Simulation summary

We ran r2SCAN on a vacancy on C's site in 4H-SiC in P63mc (4H polytype, hexagonal (h) C site, charge +2) (remark: a lower structure may have been missed; this charge state may not be the stable one) and found that its silicon–vacancy separation for the 3 closest silicon atoms is 2.00 angstrom and its separation between the vacancy and its 4th closest Si atom is 2.04 angstrom. When a vacancy on the Si sublattice of diamond cubic Si in Fd-3m, No. 227 (defect charge of +2) is calculated with HSE06 (remark: from a small supercell, whose images affect the defect strongly; a lower structure may have been missed; this charge state may not be the stable one), the silicon–vacancy separation for the 4 closest silicon atoms is 2.46 angstrom.